First-principles data

[DFT-r2SCAN] Pt₃Ag in Cmmm: distance between nearest silver atoms = 2.77 angstrom, distance between nearest platinum atoms = 2.77 angstrom
[r2SCAN+rVV10] Sn₆Te₃Se₂S in C2/m: stiffness coefficient c46 = 21.7 GPa